DFT results

r2SCAN with spin–orbit coupling gives holes in Ba3Zn3(TeO6)(PO4)2 (space group P321) a Seebeck coefficient at 300 K (doping 1e+18 per cm³) of 697 μV/K, a Seebeck coefficient at 300 K (doping 1e+19 per cm³) of 498 μV/K, a Seebeck coefficient at 300 K (doping 1e+20 per cm³) of 300 μV/K and a Seebeck coefficient at 300 K (doping 1e+21 per cm³) of 106 μV/K. HSE06 with spin–orbit coupling predicts that electrons in Sr2LaTa3O11 (space group Immm) has a Seebeck coefficient at 300 K (doping 1e+18 per cm³) of -557 μV/K, a Seebeck coefficient at 300 K (doping 1e+19 per cm³) of -361 μV/K, a Seebeck coefficient at 300 K (doping 1e+20 per cm³) of -183 μV/K and a Seebeck coefficient at 300 K (doping 1e+21 per cm³) of -59 μV/K. r2SCAN with spin–orbit coupling predicts that holes in W3Te2Se4 (space group P-6m2) (remark: The undoped crystal's own electrons and holes change the coefficient by 10 μV/K or more up to 10¹⁸ per cm³ at 600 K and up to 10¹⁹ at 900 K, and the second set's often at heavier doping and lower temperature too. Those values, of which some even have their sign reversed, hang on the gap, and on giving electrons and holes the same relaxation time. r2SCAN usually makes a gap too narrow. HSE06 gives these bands a gap of 0.77 eV) has a Seebeck coefficient at 600 K (doping 1e+18 per cm³) of 280 μV/K, a Seebeck coefficient at 600 K (doping 1e+19 per cm³) of 315 μV/K, a Seebeck coefficient at 600 K (doping 1e+20 per cm³) of 139 μV/K and a Seebeck coefficient at 600 K (doping 1e+21 per cm³) of 93 μV/K. r2SCAN and r2SCAN+rVV10 gives tetragonal HgBeTe₂ (space group P4̄m2, #115) (remark: signs depend on the cell's orientation) a Pockels coefficient (r51) of 10.3 pm/V and a Pockels coefficient (r13) of 3.53 pm/V.